Calculated properties

[HSE06 + SOC] indium phosphide/InP₀.₅As₀.₅ heterojunction on a (110) InP substrate: barrier height for electrons going from InP to InP0.5As0.5 = -0.181 eV, barrier height for holes going from InP to InP0.5As0.5 = -0.343 eV, theoretical band gap Eg of InP = 1.384 eV, theoretical band gap Eg of InP0.5As0.5 = 0.860 eV
[HSE06 + SOC] In0.625Al0.375As/In0.5Ga0.5As on InP(001): barrier height for electrons going from In₀.₆₂₅Al₀.₃₇₅As to In₀.₅Ga₀.₅As = -0.335 eV, barrier height for holes going from In₀.₆₂₅Al₀.₃₇₅As to In₀.₅Ga₀.₅As = -0.162 eV, theoretical band gap Eg of In₀.₆₂₅Al₀.₃₇₅As = 1.149 eV, theoretical band gap Eg of In₀.₅Ga₀.₅As = 0.652 eV
[HSE06 + SOC] In0.875Al0.125As/In0.5625Ga0.4375As on InAs0.4375P0.5625(110): barrier height for electrons going from In₀.₈₇₅Al₀.₁₂₅As to In₀.₅₆₂₅Ga₀.₄₃₇₅As = -0.159 eV, barrier height for holes going from In₀.₈₇₅Al₀.₁₂₅As to In₀.₅₆₂₅Ga₀.₄₃₇₅As = -0.029 eV, theoretical band gap Eg of In₀.₈₇₅Al₀.₁₂₅As = 0.601 eV, theoretical band gap Eg of In₀.₅₆₂₅Ga₀.₄₃₇₅As = 0.413 eV